{"compound": "W4Pt5Cu", "space_group": "P4/mmm", "method": "LDA", "remark": "doubtful: it includes the strain energy of another functional's geometry", "E_f [eV/atom]": -0.22}
{"compound": "SrRhSn", "space_group": "P4/nmm", "method": "MS-PBEl", "remark": "doubtful: it includes the strain energy of another functional's geometry", "E_f [eV/atom]": -0.63}
{"compound": "HgZn2Te3", "space_group": "P3m1", "method": "LDA", "remark": "doubtful: it includes the strain energy of another functional's geometry", "E_f [eV/atom]": -0.15}
{"compound": "Zn4CdS4Se", "space_group": "I-4", "method": "SevenNet-0+D3(BJ) (machine-learned potential)", "E_f [eV/atom]": -0.79}